Simulation summary

crystal, case, functional, remark, result
amorphous In-Ga oxide (In:Ga = 1:2), "Ga atom (bonded to 4 O; 2.76 Å from the defect) at an O vacancy (charge +2; the missing O was bonded to 2 Ga; nearest metals Ga at 1.9 Å, Ga at 2.7 Å, Ga at 2.8 Å, In at 2.8 Å and Ga at 3.1 Å)", HSE06 on r2SCAN geometries, such values missed their lab check; a learned potential made the glass, quadrupole coupling C_Q of ⁷¹Ga 26.6 MHz
amorphous In-Ga-O with In:Ga = 1:5, "O atom (bonded to 1 In and 2 Ga; 3.89 Å from the defect) at interstitial H (charge -1; as a hydroxyl; nearest metals In at 2.5 Å, Ga at 2.6 Å, Ga at 2.6 Å, In at 3.0 Å and Ga at 3.2 Å)", HSE06 on r2SCAN geometries, "such values missed their lab check; a learned potential made the glass; metals trap two of the electrons, and in HSE06 such forms are almost never as stable as charge +1", quadrupole coupling C_Q of ¹⁷O 5.09 MHz
amorphous In-Ga-Zn oxide (In:Ga:Zn = 2:1:3), "Zn atom (with a share of the trapped electrons; neighbours O at 2.00, 2.02 and 2.09 Å; nearest metal In at 2.70 Å; 4.98 Å from the defect) at interstitial H (charge -1; as a hydroxyl; nearest metals Zn at 2.5 Å, Zn at 2.5 Å, In at 2.7 Å, Ga at 2.7 Å and Zn at 3.2 Å)", r2SCAN ΔSCF, "not checked against measurements; a learned potential made the glass; it may ionize in a larger cell; metals trap two of the electrons, and in HSE06 such forms are almost never as stable as charge +1; without the cell's charged background, about 0.2 eV higher per unit of positive charge", core-level Zn 2p binding-energy shift (relative to its element's mean in the defect-free film) -0.33 eV
alpha-quartz SiO2, "sulfur–hafnium defect pair (S_O–Hf_Si), charge state +1, total spin 1/2, approximate point group C1", PBEsol on HSE06 geometries, -, net spin on all the Hf atoms -0.01 electrons; net spin on all the O atoms 0.19 electrons; net spin on all the S atoms 0.81 electrons; net spin on all the Si atoms 0.01 electrons